Computed values

According to r2SCAN+D3(BJ), triclinic ordered Sn$_{0.8}$Ge$_{0.2}$S$_{0.8}$Se$_{1.2}$ [P1] has an a-axis lattice constant of 3.717 Å, a unit-cell parameter b of 8.865 Å and a unit-cell parameter c of 11.60 Å.

At the optB88-vdW level, a thin (11$\bar{2}$0)-oriented layer of LaYCu$_2$Si$_2$ (thickness ≈ 8 Å, indices referred to the ordered cell, Ag substituted for the outermost Cu) shows an electronic density of states near the Fermi level (within about 0.2 eV) of 0.402 states/eV per atom.

At the LDA level, a V_Ge^{×} center in YMn2Ge2 [#139] (25-atom cell) shows an electronic density of states near the Fermi level (within about 0.4 eV) of 0.909 states/eV per atom, a spin polarization near E$_F$ of -26.27 %, a total spin moment m$_s$ of the cell of 33.37 μ_B and a maximum spin magnetic moment on a single atom of 3.691 μ_B.

At the PBEsol level, the (010) surface of CeNbO4 [C2/c] (5.6 Å film) shows a magnetic moment of 0.2 μ_B/atom.

At the LDA level, TiV5Mn4 [P4/mmm] shows an electronic density of states near the Fermi level (within about 0.2 eV) of 0.547 states/eV per atom.

According to r2SCAN, a substitutional Co impurity at the Ni site (Co$_\text{Ni}$) (site 2 of 3) in tetragonal Fe$_3$Pt$_2$Ni$_5$ [P4/mmm] (doped with 10% cobalt) has an electronic density of states near the Fermi level (within about 0.4 eV) of 0.891 states/eV per atom, a spin polarization near E$_F$ of -59.63 %, a total spin moment m$_s$ of the cell of 26.79 μ_B and a maximum spin magnetic moment on a single atom of 3.010 μ_B.

At the r2SCAN level, a substitutional As impurity at the S site (As$_\text{S}$) in tetragonal AgCu$_2$GaS$_4$ [I$\bar{4}$2m] (sublattice concentration 1/16) shows an a-axis lattice constant of 5.450 Å, a unit-cell parameter c of 10.44 Å, an average nearest-neighbor distance at the 4-coordinate dopant site of 2.426 Å and a volume change per atom of 0.724 %.

At the PBEsol level, Nb substituting for Hf in HfTiAg2 [P4mm] (1 in 8) shows an electronic density of states near the Fermi level (within about 0.4 eV) of 0.587 states/eV per atom.